First-principles data

compound, symmetry, system, functional, result
CaPtAs2O8, C2/m, "biaxial ε_∥ = +2%, (001) plane", PBE0, volume 13.4 Å³/atom
NbPd2Al intermetallic, P4/mmm, at p = 4 GPa, hybrid DFT (HSE06), lowest optical phonon at the zone centre (negative if imaginary) 119.3 cm⁻¹
rubidium silver zinc sulfide (RbAgZnS2), C2/c, -, r2SCAN+D3(BJ)-ATM, hole mass (harmonic mean over directions) 0.441 m_e
neodymium iron silicide (NdFeSi3), I4mm, -, DFT-PBEsol, volume 15.7 Å³/atom